{"formula": "Li2CdGeSe2Te2", "sg": "Fmm2", "case": "-1% biaxial strain in the (010) plane", "xc": "HSE06 hybrid DFT", "volume [Å³/atom]": 27.3}
{"formula": "AsIn4NP2", "sg": "Pmm2", "xc": "PET-OMAD-S (machine-learned potential)", "lowest optical phonon at the zone centre (negative if imaginary) [cm⁻¹]": 45.05}
{"formula": "CaGa2Mg6Sr3", "sg": "R3m", "xc": "DFT (PBEsol)", "density of states within about 0.4 eV of the Fermi level [states/eV per atom]": 0.664, "shear modulus (Hill average) [GPa]": 19.53, "Young's modulus (Hill average) [GPa]": 48.53, "highest zone-centre vibration of the computed cell [cm⁻¹]": 281.2, "energy of mixing from Ca2Mg3Ga and Sr2Mg3Ga in the R-3m structure [meV/atom]": 2.404, "Poisson's ratio (Hill average)": 0.242}
{"formula": "CdSe2Te3Zn4", "sg": "R3m", "case": "+1% strain applied along the [1-100] axis", "xc": "DFT-LDA", "remark": "doubtful: the gap is so narrow that the bands may be crossed or inverted", "theoretical smallest direct gap [eV]": 0.023}